Computed values

(101) face of α-cristobalite SiO2 carrying 4.9 NH2 per nm², etch step (*O)2SiF2 + HF(g) → (*O)SiF3 + *OH (HF breaking the Si-O back bond; once the site has reacted with 1 HF), 1.63 nm² cell; r2SCAN+rVV10 (remark: the surface is metastable, as it has a lower form; charges from the smooth valence density); Σq_Bader (gas-derived atoms, products adsorbed) -0.10 e